Calculated properties

RbKPdSe2 (space group Imm2) / r2SCAN+rVV10 / mean Bader basin volume (Rb) 26.6 Å³ / mean Bader basin volume (K) 22.0 Å³ / mean Bader basin volume (Pd) 22.9 Å³ / mean Bader basin volume (Se) 33.6 Å³
Cr2SnTeO8 (space group Cmmm) / r2SCAN+U / mean Bader basin volume (Cr) 7.8 Å³ / mean Bader basin volume (Sn) 9.8 Å³ / mean Bader basin volume (Te) 8.5 Å³ / mean Bader basin volume (O) 12.1 Å³
ScRhIrSi2 (space group I-4m2) / r2SCAN meta-GGA / mean Bader basin volume (Sc) 11.3 Å³ / mean Bader basin volume (Rh) 18.5 Å³ / mean Bader basin volume (Ir) 22.6 Å³ / mean Bader basin volume (Si) 12.5 Å³
Ni3P (space group I-4) / r2SCAN meta-GGA / mean Bader basin volume (Ni) 10.2 Å³ / mean Bader basin volume (P) 12.0 Å³
BaGa2Se4 (space group I422) / r2SCAN+rVV10 / mean Bader basin volume (Ba) 27.8 Å³ / mean Bader basin volume (Ga) 13.8 Å³ / mean Bader basin volume (Se) 35.2 Å³
Na4Cd3PaO8 (space group R-3m) / r2SCAN meta-GGA / mean Bader basin volume (Na) 8.2 Å³ / mean Bader basin volume (Cd) 14.3 Å³ / mean Bader basin volume (Pa) 15.3 Å³ / mean Bader basin volume (O) 15.2 Å³
ordered Y5Ge1.5Si1.5 (space group P-62m) / r2SCAN meta-GGA / mean Bader basin volume (Y) 18.3 Å³ / mean Bader basin volume (Ge) 34.5 Å³ / mean Bader basin volume (Si) 34.6 Å³
EuMnSbF (space group P4/nmm) / r2SCAN meta-GGA / mean Bader basin volume (Eu) 19.6 Å³ / mean Bader basin volume (Mn) 15.5 Å³ / mean Bader basin volume (Sb) 36.7 Å³ / mean Bader basin volume (F) 13.7 Å³
Fr2LiYbI6 (space group Fm-3m) / r2SCAN+rVV10 / mean Bader basin volume (Fr) 45.6 Å³ / mean Bader basin volume (Li) 4.1 Å³ / mean Bader basin volume (Yb) 15.9 Å³ / mean Bader basin volume (I) 50.9 Å³
Fr3InSb2 (space group Ibam) / r2SCAN+rVV10 / mean Bader basin volume (Fr) 48.0 Å³ / mean Bader basin volume (In) 25.9 Å³ / mean Bader basin volume (Sb) 55.4 Å³
EuMnI4 (space group P2/m) / r2SCAN+U+rVV10 / mean Bader basin volume (Eu) 21.6 Å³ / mean Bader basin volume (Mn) 14.2 Å³ / mean Bader basin volume (I) 48.5 Å³
VCo2Pt6 (space group Fmmm) / r2SCAN meta-GGA / mean Bader basin volume (V) 8.7 Å³ / mean Bader basin volume (Co) 9.9 Å³ / mean Bader basin volume (Pt) 16.5 Å³
ScNi2B (space group P6222) / r2SCAN meta-GGA / mean Bader basin volume (Sc) 10.3 Å³ / mean Bader basin volume (Ni) 14.2 Å³ / mean Bader basin volume (B) 9.5 Å³
Cs4OsO6 (space group R-3c) / r2SCAN meta-GGA / mean Bader basin volume (Cs) 35.6 Å³ / mean Bader basin volume (Os) 8.8 Å³ / mean Bader basin volume (O) 15.7 Å³
TiV2Se4 (space group C2/m) / r2SCAN meta-GGA / mean Bader basin volume (Ti) 10.1 Å³ / mean Bader basin volume (V) 11.2 Å³ / mean Bader basin volume (Se) 26.6 Å³
MnRuIr4 (space group Pmmm) / r2SCAN meta-GGA / mean Bader basin volume (Mn) 9.4 Å³ / mean Bader basin volume (Ru) 12.7 Å³ / mean Bader basin volume (Ir) 15.3 Å³
V2RuGe (space group Ama2) / r2SCAN meta-GGA / mean Bader basin volume (V) 10.3 Å³ / mean Bader basin volume (Ru) 16.9 Å³ / mean Bader basin volume (Ge) 15.5 Å³
Ba6PSe2I3 (space group C2/m) / r2SCAN+rVV10 / mean Bader basin volume (Ba) 30.1 Å³ / mean Bader basin volume (P) 43.5 Å³ / mean Bader basin volume (Se) 42.9 Å³ / mean Bader basin volume (I) 52.0 Å³
BaVTeO6 (space group P-31c) / r2SCAN meta-GGA / mean Bader basin volume (Ba) 25.7 Å³ / mean Bader basin volume (V) 6.9 Å³ / mean Bader basin volume (Te) 8.9 Å³ / mean Bader basin volume (O) 15.4 Å³
La2Ir3ZnSb4 (space group P-4m2) / r2SCAN meta-GGA / mean Bader basin volume (La) 22.6 Å³ / mean Bader basin volume (Ir) 24.5 Å³ / mean Bader basin volume (Zn) 15.7 Å³ / mean Bader basin volume (Sb) 22.0 Å³
RbLuCdSe3 (space group Cmcm) / r2SCAN+rVV10 / mean Bader basin volume (Rb) 28.3 Å³ / mean Bader basin volume (Lu) 14.8 Å³ / mean Bader basin volume (Cd) 19.5 Å³ / mean Bader basin volume (Se) 36.4 Å³
C20H6F10N2O2 (space group P-1) / r2SCAN+rVV10 / mean Bader basin volume (C) 8.8 Å³ / mean Bader basin volume (H) 5.3 Å³ / mean Bader basin volume (O) 16.4 Å³ / mean Bader basin volume (N) 12.8 Å³ / mean Bader basin volume (F) 15.2 Å³
LaRhIrO6 (space group P-31c) / r2SCAN meta-GGA / mean Bader basin volume (La) 19.3 Å³ / mean Bader basin volume (Rh) 11.3 Å³ / mean Bader basin volume (Ir) 11.2 Å³ / mean Bader basin volume (O) 13.3 Å³
K2CoNpO6 (space group I4/mmm) / r2SCAN+U / mean Bader basin volume (K) 18.1 Å³ / mean Bader basin volume (Co) 9.2 Å³ / mean Bader basin volume (Np) 13.9 Å³ / mean Bader basin volume (O) 14.5 Å³